orthorhombic ordered Ta$_{0.5}$Nb$_{0.5}$P in Pmm2, no. 25, (110) slab, 10.5-Å-thick slab / DFT-PBEsol / mean NN distance 2.466 Å / z$_{max}$ − z$_{min}$ of the slab's atomic positions 9.582 Å / shortest interatomic distance 2.363 Å